Computed values

[r²SCAN+rVV10] α-cristobalite SiO2(101) surface with 4.9 single silanol groups per nm², band of the bend of OH bonded to Si (mixed with the Si-O stretch of OH bonded to Si; motion of the slab's own bonds; the 3rd highest in wavenumber of 3 such; one mode per cell) at the reacting site after the step O-H* + HfCp(NMe2)3 → O-Hf(C5H5)(NMe2)2* + HNMe2, lateral cell size 1.6 nm² (remark: such values missed their lab check in r2SCAN+rVV10; the product may have lower forms): harmonic wavenumber = 986 cm-1